Compound & Space group & Case & Theory & Remark & True shear stress τ at γ = 21% [GPa] & True shear stress τ at γ = 24.5% [GPa] & True shear stress τ at γ = 28% [GPa] \\
\hline
RuAl & Pm$\bar{3}$m & in shear on (110) along [001], other stresses relaxed & RPBE & past the first instability in r2SCAN & 16.2 & 16.0 & 15.6 \\